First-principles data

Compound & Space group & Case & Functional & Remark & Result \\
\hline
amorphous InGaZnO_x (In/Ga/Zn molar ratio 5/1/3) & - & In atom (bonded to 5 O; 3.59 Å from the defect) at an O vacancy holding two H (charge 0; as two H on metals; the missing O was bonded to 3 In and 1 Zn; nearest metals In at 2.0 Å, In at 2.5 Å, Zn at 2.5 Å, In at 2.7 Å and In at 2.8 Å) & LAK on r2SCAN geometries & such values missed their lab check, which had only other elements; a learned potential made the glass; includes a lasting rearrangement of the glass & ¹¹⁵In quadrupole coupling C_Q (eQV_zz/h) -73 MHz \\
pristine (-111) facet of m-HfO2 & - & surface O atom (bonded to 3 Hf, and to Hf of the adsorbate; 0.4 Å below the adsorbate-free surface's top heavy atom) beside intact adsorbed Hf(NMe2)4, at a coverage of 0.76/nm² & r2SCAN on r2SCAN+rVV10 geometries & - & initial-state Bader charge of O (no core hole) -1.38 e; Bader charge of O with the core hole (hole charge included) -0.84 e \\
the gas-phase reaction SnF4(SMe2) → SnF4 + Me2S & - & - & ωB97M(2)//PBE0-D3(BJ) & not checked against measurements & ΔH_diss(298 K) of the bond 92.6 kJ/mol \\
CHCC(a) → CH(a) + C2(a) on the nickel (111) surface & - & - & harmonic transition-state theory on RPBE//rev-vdW-DF2 & - & log10(kf/s⁻¹) at 200 °C 0.4; log10(kf/s⁻¹) at 300 °C 2.6; log10(kf/s⁻¹) at 400 °C 4.2; log10 of the reverse rate coefficient in s⁻¹ per surface site at 300 °C, for unit coverages of the reacting species 4.7 \\
SiO2 (amorphous, OH surface density 4.1/nm²) & - & etch step (*O)3Si(OH) + H2O(g) + NH3(g) → (*O)2Si(OH)2 + *OH + NH3(g) (H2O breaking the Si-O back bond, with NH3 as the proton's relay), scission of the 1.62 Å bond at the Si with starting Si-O bonds of 1.59, 1.62, 1.64 and 1.65 Å, in-plane cell area 1.45 nm² & HSE06-D3(BJ)//r2SCAN+rVV10 & not checked against measurements; a better way to the gas may need less; one patch of a glass that a learned potential made; one site of one small amorphous model; the surface is metastable, as it has a lower form & E_des of the gaseous product 0.81 eV \\
SiCl4 adsorbate on the Si termination of hexagonal MoSi2(10-11) & - & - & RPBE//rev-vdW-DF2 & the same calculation in rev-vdW-DF2 missed its lab check & adsorbate binding energy (negative = attractive) 0.22 eV; formation energy relative to HCl(g), SiH4(g) and H2(g) -2.53 eV \\
InGaZnO4 & P2/m & vacancy of O next to a vacancy of Zn, with its cations ordered, in its lowest form at each charge & HSEsol & the supercell may bias an open shell's anisotropy; not checked against measurements & minimum eigenvalue of the elastic dipole tensor P(q = +1), electron chemical potential at the VBM (positive for a defect that expands the host) -2.2 eV; middle eigenvalue of the elastic dipole tensor, charge state +1, EF at the valence band maximum (positive for lattice expansion) 1.5 eV; maximum eigenvalue of the elastic dipole tensor Pij for q = +1 and EF = E_VBM (positive = expansive) 6.8 eV \\
gas-phase dissociation BMe(OiPr)⁺ → B(OiPr)⁺ + CH3 & - & - & ωB97M-V//ωB97X-D3(BJ) & not checked against measurements & ΔE_diss(0 K) 5.62 eV \\
gaseous Hf(OiPr)2 & - & name: diisopropoxohafnium & ωB97M-V//ωB97X-D3(BJ) & not checked against measurements & first vertical ionization energy 6.54 eV; adiabatic ionization potential 6.11 eV; adiabatic EA 0.12 eV; vertical detachment energy (VDE) of the anion 0.34 eV \\
AlH2(acac) adsorbate on Ru(0001) & - & acac: acetylacetonate & rev-vdW-DF2 & - & longest Al-H bond length in the adsorbate 1.89 Å \\
oxidative addition IrCl(CO)2(g) + HCl(g) → IrHCl2(CO)2(g) & - & - & ωB97X-D3(BJ) & - & q(Ir) (Hirshfeld, reactant 1) 0.11 e; length of the reacting Cl–H bond in the second reactant 1.28 Å; Mayer bond order of the reacting Cl-H bond in the second reactant 0.99; Cl Hirshfeld charge (reactant 2) -0.13 e \\
wurtzite-type Al0.67Sc0.33N(0001) capacitor with Ti-terminated TiN(111) electrodes at zero bias & - & 8 cation planes thick, ordered alloy with zigzag chains of the rarer cation, at +2% biaxial strain, rock-salt TiN strained to fit the film, abrupt single-domain model & LDA on r2SCAN+rVV10 geometries & the same calculation in HSE06 missed its lab check; a band edge may be pinned at the Fermi level & electron Schottky barrier height with polarization pointing away from the interface 0.28 eV; conduction-band offset from the electrode Fermi level (P toward the interface) 1.18 eV; Φp (P pointing away from the interface) 2.24 eV; hole Schottky barrier height with polarization pointing toward the interface 1.34 eV \\
the reaction Ti(CH3)2* → Ti(CH2)(CH3)* + H* on Al-terminated Al3Ti(110) & - & - & harmonic transition-state theory on r2SCAN+rVV10//rev-vdW-DF2 & the same calculation in rev-vdW-DF2 missed its lab check on barriers; may include the slab's own magnetism; the barrier may be too low, as DFT didn't follow the whole path & log10 of the reverse rate coefficient in s⁻¹ per surface site at 300 °C, for unit coverages of the reacting species 7.6 \\
[Ru(H2O)6]³⁺(aq) + HPO4²⁻(aq) ⇌ [Ru(HPO4)(H2O)5]⁺(aq) + H2O & - & ligand, in any protonation state: phosphate & r2SCAN-D4/SMD//B3LYP-D4 with 12 explicit outer waters & the same calculation in ωB97M-V/SMD missed its lab check; the method's mean absolute error on like measurements is 1.9 log units & log K for binding at 25 °C 9.1 \\
held-flat layered hexagonal GaN with 6.25% O substituting on the anion sublattice and 2.08% charge-compensating vacancies on the cation sublattice & - & no external stress, supercell composition Ga47N45O3 & LDA & not checked against measurements & energy relative to the wurtzite phase 446.1 meV per formula unit \\
polar o-Hf0.5Zr0.5O2 with 6.25% of the cations replaced by Ca and 3.12% of the O sites left vacant as compensation & - & (001)-oriented film, ε = +2% (biaxial), one Hf15Zr15Ca2O62 special quasirandom structure, monodomain, x1 along the long cell axis, x3 along P referenced to fluorite & r2SCAN+rVV10 & - & clamped-ion contribution to the piezoelectric constant e33 0.51 C/m²; internal-strain contribution to the piezoelectric constant e33 -2.26 C/m²; unrelaxed-ion elastic constant C33 400 GPa \\
wurtzite-structure Al0.67Sc0.33N containing 2.08 at.% zinc and 2.08 at.% silicon relative to total cations & - & 0 GPa, Al30Sc16SiZnN48 quasirandom supercell, single configuration, one polar domain & HSE & not checked against measurements & piezoelectric coefficient e33 2.54 C/m²; piezoelectric coefficient e31 -0.71 C/m²; piezoelectric coefficient e15 -0.24 C/m²; thin-film piezoelectric stress constant e31,f (clamped) -2.33 C/m² \\
zincblende BN & - & H_{N}, [defect] = 1×10²⁰ cm⁻³, q = +2, ignoring scattering from mobile carriers & HSE06 (partly with r2SCAN force constants) + T-matrix and Boltzmann transport & the same calculation in r2SCAN missed its lab check on dopants that give free carriers; the defect's scattering is probably a little low; from a small supercell, whose images affect the defect strongly; rough, as a distortion around the defect is nearly unstable & average phonon-defect relaxation rate 1/τ at 3 THz, force-constant change only 0.65 ns⁻¹; average phonon-defect relaxation rate 1/τ at 4 THz, force-constant change only 3.1 ns⁻¹; average phonon-defect relaxation rate 1/τ at 6 THz, force-constant change only 450 ns⁻¹; average phonon-defect relaxation rate 1/τ at 8 THz, force-constant change only 19 ns⁻¹; average phonon-defect relaxation rate 1/τ at 12 THz, force-constant change only 85 ns⁻¹; average phonon-defect relaxation rate 1/τ at 16 THz, force-constant change only 140 ns⁻¹ \\
pair of neutral Ar and Te atoms in vacuum & - & lowest-lying state found, unrestricted orbitals & scalar-relativistic ωB97M-V & unlike r2SCAN's & Nα − Nβ at R = 0.3 Å 0.00; Nα − Nβ at R = 0.9 Å 0.00 \\
amorphous InGaZnO_x (In/Ga/Zn molar ratio 2/1/1) & - & O atom (bonded to 1 In, 1 Ga and 1 Zn; 3.26 Å from the defect) at interstitial H (charge +1; as a hydroxyl; nearest metals Ga at 2.5 Å, In at 2.7 Å, In at 3.0 Å, In at 3.3 Å and Zn at 3.5 Å) & r²SCAN & such values missed their lab check; a learned potential made the glass & electric quadrupole coupling constant C_Q of the O-17 nucleus 4.76 MHz; EFG asymmetry parameter η 0.52 \\
hcp Ru(0001) / one sheet of h-BN / hcp Ru(0001) junction & - & bottom→top, matched at 13:16:13 surface cells, ≤ 1.4% strain, relative twists 14° then 14° between adjacent close-packed rows, zigzag edge direction of the sheet & LAK + Landauer transport & the same calculation in r2SCAN missed its lab check on sharp joins of pure metals; an idealized interface; a layer is distorted or partly rebuilt & Sharvin-corrected specific resistance 3.63 fΩ m²; mean electron reflectance 85.9 %; Landauer G/A 0.2370 ×10¹⁵ S/m² \\
(212) twin boundary in rutile TiO2 & - & - & GGA-PBEsol & from thin grains and few k-points, so it can be tenths of an eV off; the two grains' band edges are offset, which narrows the gap; may depend on the cell's size & EHO − E_VBM(bulk) -0.13 eV; energy of the lowest empty state relative to the bulk conduction-band edge 0.11 eV \\
the gas-phase abstraction Ni(dmap)2 + H → Ni(CH3N(CH2)CH2CH(CH3)O)(dmap) + H2 & - & dmap: 1-dimethylamino-2-propoxide & ωB97X-D3(BJ) & - & distance between the two newly bonded H atoms in the second product 0.76 Å; H–H Mayer bond order (newly formed bond, second product) 1.00 \\
the gas-phase dissociation ZrCl3 → ZrCl2 + Cl & - & - & r2SCAN-D4//ωB97X-D3(BJ) & not checked against measurements & bond dissociation energy at 0 K 5.29 eV \\